HSE06 gives uranium boride (UB12) [Fm-3m] (remark: doubtful: it includes the strain energy of another functional's geometry) a formation energy of -0.29 eV/atom. Experimentally, UB12 (Fm-3m) has a formation enthalpy of -103.5 kcal/mol (298 K).

r²SCAN predicts that potassium lithium rhodium oxide (K2Li2RhO4) [C2/m] has a formation energy of -1.54 eV/atom.

AM05 gives cesium gallium bromide (CsGaBr4) [Pnma] a formation energy of -1.41 eV/atom.

MS1 predicts that orthorhombic SnMgN2 (remark: doubtful: it includes the strain energy of another functional's geometry) has a formation energy of -0.38 eV/atom.